Calculated properties

* tetragonal CdCl₅Cs₃ (space group I4/mcm, no. 140): r2SCAN+rVV10 averaged Cs self-IFC 29 N/m, averaged Cd self-IFC 127 N/m, averaged Cl self-IFC 49 N/m
* titania-II (space group Pbcn, no. 60): DFT (r2SCAN) averaged Ti self-IFC 315 N/m, averaged O self-IFC 210 N/m
* monoclinic Br₉Nb₃Tl₂ (space group C2/m, no. 12): r2SCAN+rVV10 averaged Tl self-IFC 25 N/m, averaged Nb self-IFC 254 N/m, averaged Br self-IFC 84 N/m
* β-strontium cyanamide: DFT (r2SCAN) averaged Sr self-IFC 107 N/m, averaged C self-IFC 854 N/m, averaged N self-IFC 477 N/m
* alpha-P3N5 (space group C2/c): DFT (r2SCAN) averaged P self-IFC 827 N/m, averaged N self-IFC 527 N/m
* Ba3Al10TiO20 (space group C2/m): DFT (r2SCAN) averaged Ba self-IFC 104 N/m, averaged Al self-IFC 418 N/m, averaged Ti self-IFC 384 N/m, averaged O self-IFC 270 N/m
* monoclinic ClH₂O₂Tm (space group P2₁/m, no. 11): r2SCAN+rVV10 averaged Tm self-IFC 235 N/m, averaged O self-IFC 394 N/m, averaged H self-IFC 274 N/m, averaged Cl self-IFC 70 N/m
* monoclinic Te₄V₅ (space group C2/m, no. 12): DFT (r2SCAN) averaged V self-IFC 127 N/m, averaged Te self-IFC 118 N/m
* monoclinic Cd₂Mn₃O₈ (space group C2/m, no. 12): r2SCAN+U averaged Cd self-IFC 145 N/m, averaged Mn self-IFC 460 N/m, averaged O self-IFC 228 N/m
* RhO2 (space group P42/mnm): DFT (r2SCAN) averaged Rh self-IFC 549 N/m, averaged O self-IFC 281 N/m
* monoclinic Cu₂HgS₃SnTe (space group Cm, no. 8): DFT (r2SCAN) averaged Cu self-IFC 54 N/m, averaged Hg self-IFC 62 N/m, averaged Sn self-IFC 177 N/m, averaged Te self-IFC 129 N/m, averaged S self-IFC 120 N/m
* monoclinic B₂Na₂O₇Y₂ (space group P2₁/c, no. 14): DFT (r2SCAN) averaged Na self-IFC 55 N/m, averaged Y self-IFC 237 N/m, averaged B self-IFC 625 N/m, averaged O self-IFC 289 N/m
* orthorhombic O₈Ru₃Ti (space group Immm, no. 71): DFT (r2SCAN) averaged Ti self-IFC 183 N/m, averaged Ru self-IFC 460 N/m, averaged O self-IFC 227 N/m
* monoclinic BiGd₃O₃ (space group C2/m, no. 12): DFT (r2SCAN) averaged Gd self-IFC 168 N/m, averaged Bi self-IFC 87 N/m, averaged O self-IFC 132 N/m
* Li2CdI4 (space group I-4): r2SCAN+rVV10 averaged Li self-IFC 33 N/m, averaged Cd self-IFC 81 N/m, averaged I self-IFC 52 N/m
* trigonal K₂RhF₆ (potassium hexafluororhodate(IV)) (space group P3̄m1, no. 164): DFT (r2SCAN) averaged K self-IFC 32 N/m, averaged Rh self-IFC 768 N/m, averaged F self-IFC 118 N/m
* Ca2AlTiSi2O9F (space group P1): DFT (r2SCAN) averaged Ca self-IFC 135 N/m, averaged Al self-IFC 320 N/m, averaged Ti self-IFC 459 N/m, averaged Si self-IFC 713 N/m, averaged O self-IFC 297 N/m, averaged F self-IFC 161 N/m
* hexagonal AlBa₃N₃ (space group P6₃/m, no. 176): DFT (r2SCAN) averaged Ba self-IFC 85 N/m, averaged Al self-IFC 325 N/m, averaged N self-IFC 139 N/m
* rhombohedral Ca₇Ir₂NiO₁₂ (space group R32, no. 155): r2SCAN+U averaged Ca self-IFC 118 N/m, averaged Ni self-IFC 103 N/m, averaged Ir self-IFC 681 N/m, averaged O self-IFC 161 N/m
* tetragonal MnO₆Sr₂Ti (space group P4/mmm, no. 123): r2SCAN+U averaged Sr self-IFC 112 N/m, averaged Mn self-IFC 383 N/m, averaged Ti self-IFC 322 N/m, averaged O self-IFC 182 N/m
* NbP2S6 (space group P1): r2SCAN+rVV10 averaged Nb self-IFC 189 N/m, averaged P self-IFC 364 N/m, averaged S self-IFC 151 N/m
* wurtz-stannite AgCd₂GaS₄: DFT (r2SCAN) averaged Ag self-IFC 42 N/m, averaged Cd self-IFC 94 N/m, averaged Ga self-IFC 180 N/m, averaged S self-IFC 136 N/m
* 8H perovskite Ba₄NaO₁₂Ru₃: DFT (r2SCAN) averaged Na self-IFC 101 N/m, averaged Ba self-IFC 81 N/m, averaged Ru self-IFC 556 N/m, averaged O self-IFC 180 N/m
* rhombohedral Li₈PbO₆ (octalithium plumbate) (space group R3̄, no. 148): DFT (r2SCAN) averaged Li self-IFC 84 N/m, averaged Pb self-IFC 373 N/m, averaged O self-IFC 152 N/m
* Ga3AlN4 (space group P-43m): DFT (r2SCAN) averaged Ga self-IFC 305 N/m, averaged Al self-IFC 344 N/m, averaged N self-IFC 319 N/m
* tetragonal Ag₄MnTe₄ (space group I4̄2m, no. 121): r2SCAN+rVV10 averaged Ag self-IFC 63 N/m, averaged Mn self-IFC 61 N/m, averaged Te self-IFC 98 N/m
* monoclinic CsSO₃F (cesium fluorosulfate) (space group P2₁/c, no. 14): DFT (r2SCAN) averaged Cs self-IFC 31 N/m, averaged S self-IFC 1288 N/m, averaged O self-IFC 397 N/m, averaged F self-IFC 169 N/m
* antimonselite (antimony triselenide): r2SCAN+rVV10 averaged Sb self-IFC 95 N/m, averaged Se self-IFC 87 N/m
* orthorhombic Al₂N₄Sr₃ (space group Pnna, no. 52): DFT (r2SCAN) averaged Sr self-IFC 113 N/m, averaged Al self-IFC 333 N/m, averaged N self-IFC 198 N/m
* rhombohedral BP (boron phosphide) (space group R3̄m, no. 166): DFT (r2SCAN) averaged B self-IFC 308 N/m, averaged P self-IFC 356 N/m
* orthorhombic Al₄BaNa₂O₁₆Si₄ (space group Iba2, no. 45): DFT (r2SCAN) averaged Na self-IFC 45 N/m, averaged Ba self-IFC 109 N/m, averaged Al self-IFC 474 N/m, averaged Si self-IFC 769 N/m, averaged O self-IFC 343 N/m
* orthorhombic Bi₃Ni (space group Pnma, no. 62): r2SCAN+rVV10 averaged Ni self-IFC 95 N/m, averaged Bi self-IFC 62 N/m